Calculated properties

## VSn₃S₆Se₂ (space group Cm), neutral selenium-on-tin antisite defect (Se_Sn) (next to 4 S and 2 Se), 24 atoms/cell
DFT (r2SCAN) results
mean outward relaxation of the nearest neighbours around the defect: -0.031 Å
largest host-atom relaxation distance: 0.284 Å

## Ru2CoCu2Al5 (space group P4mm), neutral Co-on-Cu antisite (next to 8 Al, 5 Cu and 1 Ru), 40-atom cell
DFT (PBEsol) results
DOS within ~0.4 eV of E_F: 0.506 states/eV per atom
spin polarization near the Fermi level: 0.29 %

## La₅InTe₄ (space group I4/m)
HSEsol results
DOS within ~0.4 eV of E_F: 0.369 states/eV per atom

## NiNbO₄ (space group C2/m)
DFT (r2SCAN) results
lattice constant a: 11.88 Å
cell length b: 3.931 Å
lattice constant c: 6.415 Å
density ρ: 5.004 g/cc
⟨d_NN⟩: 1.845 Å
lattice angle β of the conventional cell: 107.1 °

## Ru5Rh (space group P-6m2), (11-20) surface, 5.4 Å film
DFT (PBEsol) results
DOS within ~0.2 eV of E_F: 1.469 states/eV per atom

## Ti₂VB₂ (space group P4/mbm), neutral helium interstitial (Heᵢ), 30 atoms/cell
DFT (PBEsol) results
DOS within ~0.4 eV of E_F: 0.783 states/eV per atom

## Hf₃Zr₃CN₅ (space group Pmm2)
OFR2 results
DOS within ~0.4 eV of E_F: 0.276 states/eV per atom

## ScIn₂AlN₄ (space group Amm2), magnesium-for-scandium substitution (Mg_Sc), site fraction 1/4
DFT (PBEsol) results
substitution energy E_sub: 3.54 eV

## Y₂ScN₃ (space group P3̄m1), lanthanum-for-yttrium substitution (La_Y), site fraction 1/18
hybrid DFT (HSE06) results
theoretical widest band gap in the vicinity of the Fermi level: 0.980 eV
theoretical ε(lowest unoccupied) − ε(highest occupied): 0.980 eV

## hexagonal InGaO3 (space group P63/mmc)
optPBE-vdW results
theoretical widest band gap in the vicinity of the Fermi level: 1.325 eV
theoretical ε(lowest unoccupied) − ε(highest occupied): 1.325 eV
lab value: InGaO3 (β-Ga2O3 type, C2/m): band gap = 3.3 eV (approximate)

## Ti₂VFe (space group P4/mmm)
DFT (r2SCAN) results
remark: without LO-TO splitting
highest Γ-point phonon frequency: 314 cm⁻¹

## Ti₂TaNb₃(100) surface (space group P1̄), t_film = 10.4 Å
r²SCAN+D3(BJ)-ATM results
surface energy γ: 2.72 J/m²